Simulation summary

Compound  Space group  System  Theory  Remark  Result
YCd2SbO6  R3, #146  shear strain of +0.75% between the [0001] and [11-20] directions  GGA-PBEsol  -  lowest zone-centre optic mode frequency (negative when imaginary) 86.55 1/cm
CrFe4Pd  F-43m, #216  -  GGA-PBEsol  doubtful  lowest zone-centre optic mode frequency (negative when imaginary) 135.3 1/cm
SiO2  P6322  +0.8% uniaxial strain along [0001]  PET-OMAD-S (machine-learned potential)  -  lowest zone-centre optic mode frequency (negative when imaginary) 17.74 1/cm
SbSBr  C2/m  at 8 GPa  LDA  -  lowest zone-centre optic mode frequency (negative when imaginary) 58.83 1/cm
KAuBr2  P63/mmc, #194  fixed KAuCl2 cell  GGA-PBEsol  -  lowest zone-centre optic mode frequency (negative when imaginary) -25.05 1/cm
Ni2Ge  P63/mmc, #194  (11-20) plane strained biaxially by +0.5%  HSE  -  lowest zone-centre optic mode frequency (negative when imaginary) 95.35 1/cm
GaAl6P2As5  R3m, #160  -  r²SCAN  -  lowest zone-centre optic mode frequency (negative when imaginary) 41.99 1/cm
ordered Ga2.5Al0.5P2Bi  Pmm2, #25  -  PET-OMat-S (machine-learned potential)  -  lowest zone-centre optic mode frequency (negative when imaginary) 36.75 1/cm; lattice thermal conductivity (κxx + κyy + κzz)/3 at room temperature 6.153 W m⁻¹ K⁻¹; mean κ_lat of the monoisotopic crystal at room temperature 6.202 W m⁻¹ K⁻¹
Rb2SiH6  Fm-3m  on the lattice of Cs2SiH6  r²SCAN  -  lowest zone-centre optic mode frequency (negative when imaginary) 64.51 1/cm
Ca2La4CoNi3  Cm, #8  -  r²SCAN  -  lowest zone-centre optic mode frequency (negative when imaginary) 44.21 1/cm
Cu2ZrAs2  P-3m1  -  HSE  -  lowest zone-centre optic mode frequency (negative when imaginary) 85.92 1/cm
AlB2P2Sb  P3m1, #156  -  HSE  -  lowest zone-centre optic mode frequency (negative when imaginary) 102.5 1/cm
3R-MoS2  -  at 2 GPa  vdW-DF-cx  -  lowest zone-centre optic mode frequency (negative when imaginary) 291.4 1/cm
SrCo2Si2  I4/mmm  on the lattice of SrCo2Ge2  SevenNet-l3i5 (machine-learned potential)  -  lowest zone-centre optic mode frequency (negative when imaginary) 112.0 1/cm
Ti2Ru3Sn  P-3m1, #164  -  PET-OMat-S (machine-learned potential)  -  lowest zone-centre optic mode frequency (negative when imaginary) 158.6 1/cm
ordered Zn0.5Hg0.5Se0.25Te0.75  P3m1, #156  (10-10) plane strained biaxially by -2.4%  Stillinger-Weber (force field)  -  lowest zone-centre optic mode frequency (negative when imaginary) 32.05 1/cm